DFT results

Within harmonic transition-state theory on RPBE//rev-vdW-DF2, IrCl* → Ir* + Cl* on I-precovered Ir(111) (5.8 I/nm²) (1.03 nm² cell) is found to have a log₁₀ of the forward rate constant kf (s⁻¹) at 200 °C of 4.7, a log₁₀ of the forward rate constant kf (s⁻¹) at 300 °C of 6.0, a log₁₀ of the forward rate constant kf (s⁻¹) at 400 °C of 7.0 and a log10 of the reverse reaction rate per site in s⁻¹ at unit coverages and 300 °C of 5.6.
the reaction Mo((CH3)3CN)2Cl2* → Mo((CH3)3CN)2Cl* + Cl* on Mo(110) was studied in harmonic transition-state theory on RPBE//rev-vdW-DF2 (remark: it probably has a faster way to split; an earlier saddle may be higher), where its log₁₀ of the forward rate constant kf (s⁻¹) at 200 °C equals 6.4, its log₁₀ of the forward rate constant kf (s⁻¹) at 300 °C equals 7.4, its log₁₀ of the forward rate constant kf (s⁻¹) at 400 °C equals 8.1, its log10 of the reverse reaction rate per site in s⁻¹ at unit coverages and 300 °C equals 6.2 and its log10 of the reactive sticking coefficient at 300 °C equals 0.0.
the reaction SiH2F2* → SiHF2* + H* on Si-terminated hexagonal MoSi2(10-11) was studied in harmonic transition-state theory on RPBE//rev-vdW-DF2 (remark: the saddle is mainly another motion than the bond's breaking), where its log₁₀ of the forward rate constant kf (s⁻¹) at 200 °C equals 6.9, its log₁₀ of the forward rate constant kf (s⁻¹) at 300 °C equals 7.7, its log₁₀ of the forward rate constant kf (s⁻¹) at 400 °C equals 8.3 and its log10 of the reactive sticking coefficient at 300 °C equals -8.3.
Within harmonic transition-state theory on rev-vdW-DF2, the reaction Ru(Me-amd)2* → Ru(CH3NC(CH3)NCH2)(Me-amd)* + H* on Ru(10-11) (Me-amd: N,N'-dimethylacetamidinate) (remark: this method missed its lab check on barriers) is found to have a log₁₀ of the forward rate constant kf (s⁻¹) at 200 °C of 7.2, a log₁₀ of the forward rate constant kf (s⁻¹) at 300 °C of 8.2, a log₁₀ of the forward rate constant kf (s⁻¹) at 400 °C of 9.0 and a log10 of the reverse reaction rate per site in s⁻¹ at unit coverages and 300 °C of 3.9.